Simulation summary

1. adsorbed N2 on Mo(110) with preadsorbed B at 23.2 atoms/nm², 1.12 nm² cell: rev-vdW-DF2 nearest-neighbour N_ads–B_surf distance 1.48 Å, nearest-neighbour N_ads–Mo_surf distance 2.20 Å, length of the N–N bond in the adsorbed state 1.45 Å